Calculated properties

compound, system, functional, isotropic part of the nitrogen-14 hyperfine tensor [MHz], axial part b of the ¹⁴N hyperfine interaction (A∥ = a_iso + 2b) [MHz], e²Qq/h (¹⁴N) [MHz], atomic spin population (Voronoi partitioning) [electrons]
AlN, "Na_Al, charge -1, spin 1/2, about Cs symmetry, nucleus: N with 4 Al at 1.88 to 1.90 Å, 2.83 Å from the atom with the most spin, mean of 2 alike", DD-PBE0 on HSE06 geometries, 3.55, 2.73, -0.07, 0.046